{"compound": "amorphous SiO2 surface with 1.4 free OH/nm²", "system": "etch step (*O)Si(OH)3 + H2O(g) + H2O(g) → *OH + H2O(g) + Si(OH)4(g) (H2O breaking the last Si-O back bond, with a second H2O as the proton's relay; once the site has reacted with 2 H2O), at the Si that starts bonded to O at 1.62, O at 1.63, O at 1.63 and O at 1.64 Å, whose 1.64 Å bond breaks, 1.45 nm² cell", "method": "rev-vdW-DF2//r2SCAN+rVV10", "remark": "r2SCAN+rVV10 missed its lab check on barriers; a higher saddle may lie on the way; one patch of a glass that a learned potential made; one site of one small amorphous model; the barrier may be largely the molecule's release from another site; the surface is metastable, as it has a lower form", "activation barrier (from the adsorbed state) [eV]": 2.10, "transition-state energy (relative to the separated reactants) [eV]": -0.08, "reverse barrier (from the adsorbed products) [eV]": 0.70, "overall barrier (largest rise from any state to a later one, desorption included) [eV]": 3.03}
{"compound": "β-ZrF4 (-111) surface", "system": "ligand transfer F* + Hhfac → hfac* + HF, which hands hfac to a top Zr atom (originally bonded to 6 F), 1.80 nm² cell", "method": "HSE06-D3(BJ)//r2SCAN+rVV10", "remark": "r2SCAN+rVV10 missed its lab check on barriers; the barrier may be largely the molecule's release from another site", "activation barrier (from the adsorbed state) [eV]": 0.92, "transition-state energy (relative to the separated reactants) [eV]": 0.04, "reverse barrier (from the adsorbed products) [eV]": 0.11, "overall barrier (largest rise from any state to a later one, desorption included) [eV]": 0.92}
{"compound": "otherwise clean GaAs(110)", "system": "reaction CH3* → CH2* + H* (decomposition of an adsorbed fragment; the group's H moves to a surface Ga atom that is two bonds from its site, and its C atom bonds to a surface As atom that is bonded to its site) at two bonded surface atoms (Ga-CH3 and As-H), 1.35 nm² cell", "method": "r2SCAN+rVV10", "remark": "this method missed its lab check on barriers", "activation barrier [eV]": 3.23, "reverse barrier [eV]": 1.96}
{"compound": "a-SiO2 (1 OH per 6 Si, Si36O75H6 supercell)", "system": "reaction Si-OH + CH3OH → Si-OCH3 + H2O of one molecule with one Si-OH bond, at the bond with the lowest transition state found", "method": "rev-vdW-DF2 on r2SCAN+rVV10 geometries", "remark": "barely checked against measurements; the glass is a bond-switching model; probably about 0.2 eV too low, to judge by coupled cluster on molecules", "activation barrier (from the molecule's lowest state beside the bond) [eV]": 0.88}